First-principles data

Co3 Cu1 Pt1 [No. 160] | SevenNet-0 (machine-learned potential) | K$_0$ 201 GPa
Ag2 Al1 Cu1 Sc4 [No. 166] | DFT (PBEsol) | K$_0$ 91 GPa
Ba4 Se3 [No. 166] | rev-vdW-DF2 | K$_0$ 26 GPa
MnFeCo3Ni3 [Cccm] | SevenNet-l3i5 (machine-learned potential) | K$_0$ 194 GPa
Be2 Se2 Te3 Zn3 [No. 160] | PET-OMat-S (machine-learned potential) | K$_0$ 52 GPa
LaPtAl [C2/m] | r2SCAN meta-GGA | K$_0$ 76 GPa
ordered Al$_{0.5}$In$_{0.5}$SiS$_3$ [No. 149] | HSE06+D3 | K$_0$ 32 GPa
C4 Nb2 Ti1 W1 [No. 160] | PET-OMAD-S (machine-learned potential) | K$_0$ 284 GPa